Simulation summary

1. Li3AsO4 in Pmn21: r2SCAN meta-GGA c-axis electron effective mass 0.59 m₀, effective mass of electrons along the crystallographic a axis 0.60 m₀, me*[010] 0.63 m₀
2. Na6WO6 in R-3, rhombohedral: r2SCAN meta-GGA me* (∥ ab) 1.6 m₀, c-axis electron effective mass 0.73 m₀
3. Li2MnS2 in Ibam, orthorhombic: r2SCAN meta-GGA c-axis electron effective mass 1.5 m₀, effective mass of electrons along the crystallographic a axis 1.6 m₀, me*[010] 19 m₀
4. Mg(NO3)2 in Pca21: r2SCAN meta-GGA c-axis electron effective mass 5.0 m₀, effective mass of electrons along the crystallographic a axis 32 m₀
5. AcPtPuO6 in P-31c, trigonal: r2SCAN meta-GGA me* (∥ ab) 23 m₀, c-axis electron effective mass 48 m₀
6. Na2Mg2O3 in P21/c, monoclinic: r2SCAN meta-GGA electron effective mass in a direction tilted 13 degrees from the c axis 0.38 m₀, effective mass of electrons in the plane perpendicular to that direction 0.40 m₀
7. Tl2La2PaS6 in C2/m, monoclinic: r²SCAN+rVV10 me* at 16° from [10−1] 2.4 m₀, me*[010] 2.8 m₀, me* at 12° from [101] 8.2 m₀
8. Ba3PbTe4 in Pmmm, orthorhombic: r²SCAN+rVV10 me*[010] 0.076 m₀, effective mass of electrons along the crystallographic a axis 1.6 m₀
9. YPuI6 in C2, monoclinic: r²SCAN+rVV10 me*[010] 15 m₀, me* (⊥ bc) 31 m₀
10. K2USnSe4 in P2/m, monoclinic: r²SCAN+rVV10 me*[010] 3.1 m₀, c-axis electron effective mass 17 m₀
11. Sr2PbF6 in Immm: r2SCAN meta-GGA effective mass of electrons along the crystallographic a axis 0.65 m₀, me*[010] 0.73 m₀, c-axis electron effective mass 2.8 m₀
12. C20H20Cl2MnN4O2 in P-1, triclinic: r²SCAN+rVV10 me* at 21° from [1−1−1] 7.8 m₀, me* at 17° from [111] 11 m₀, me* at 10° from [01−1] 40 m₀
13. Mg4FeO5 in P-1, triclinic: r²SCAN+U effective mass of electrons along the crystallographic a axis 3.4 m₀
14. Li4PdZrO6 in C2, monoclinic: r2SCAN meta-GGA me* at 6° from [101] 1.2 m₀, me*[010] 3.6 m₀, me* at 6° from [10−1] 12 m₀
15. double perovskite Sr2CuTeO6: r2SCAN meta-GGA me* (∥ ab) 5.5 m₀, c-axis electron effective mass 34 m₀
16. FrAcF4 in P4/mmm, tetragonal: r2SCAN meta-GGA me* (∥ ab) 0.42 m₀, c-axis electron effective mass 0.68 m₀
17. In2S3 in C2/m, monoclinic: r2SCAN meta-GGA me* (⊥ bc) 0.35 m₀, c-axis electron effective mass 1.0 m₀, me*[010] 1.3 m₀
18. RbOH·H2O in P21/c: r2SCAN meta-GGA me*[010] 0.44 m₀, electron effective mass in a direction tilted 4 degrees from the c axis 0.46 m₀, mn* at 4° to the bc-plane normal 0.47 m₀
19. Zn2CoF6 in R3, rhombohedral: r²SCAN+U me* (∥ ab) 0.50 m₀, c-axis electron effective mass 0.52 m₀
20. Na3Tl3VBr8 in R-3m, rhombohedral: r²SCAN+U+rVV10 me* (∥ ab) 0.65 m₀, c-axis electron effective mass 0.53 m₀
21. Cs2TlBr3 in C2/m, monoclinic: r²SCAN+rVV10 electron effective mass in a direction tilted 9 degrees from the a axis 0.58 m₀, me*[010] 0.61 m₀, electron effective mass at 9° from the normal to the ab plane 0.89 m₀
22. KLiMnO2 in C2/m, monoclinic: r²SCAN+U me* at 4° from [10−1] 0.48 m₀, me*[010] 0.51 m₀, electron effective mass at 21° from the normal to the ab plane 0.53 m₀
23. C12H8Br2FeN4 in Pnnm, orthorhombic: r²SCAN+rVV10 c-axis electron effective mass 3.0 m₀
24. C15H15Br2NO4 in P-1, triclinic: r²SCAN+rVV10 me* at 19° from the (010) plane normal 9.4 m₀, electron effective mass in a direction tilted 16 degrees from the a axis 23 m₀
25. AuCrGeSe3 in Cmcm, orthorhombic: r2SCAN meta-GGA c-axis electron effective mass 1.4 m₀, me*[010] 1.7 m₀, effective mass of electrons along the crystallographic a axis 1.9 m₀
26. Rb4V3F10 in I4/mmm, tetragonal: r²SCAN+U me* (∥ ab) 0.54 m₀, c-axis electron effective mass 1.2 m₀
27. TlTaO4 in P2/c, monoclinic: r2SCAN meta-GGA me* (⊥ bc) 0.43 m₀, me*[010] 0.81 m₀, c-axis electron effective mass 3.1 m₀
28. NiB12H12 in C2/c, monoclinic: r²SCAN+rVV10 electron effective mass in a direction tilted 2 degrees from the a axis 2.1 m₀, electron effective mass at 2° from the normal to the ab plane 37 m₀
29. Ag2ScInS4 in I-4: r2SCAN meta-GGA me* (∥ ab) 0.40 m₀, c-axis electron effective mass 0.48 m₀
30. Na2ScInS4 in P2/m, monoclinic: r2SCAN meta-GGA effective mass of electrons along the crystallographic a axis 0.25 m₀, me*[010] 0.50 m₀, me* (⊥ ab) 3.2 m₀
31. C8H40N4O16P4 in P21/c, monoclinic: r²SCAN+rVV10 mn* at 22° to the bc-plane normal 0.66 m₀, me*[010] 1.1 m₀, me* at 13° from [10−1] 1.6 m₀
32. NaP7 in I41/acd: r2SCAN meta-GGA me* (∥ ab) 3.9 m₀, c-axis electron effective mass 0.97 m₀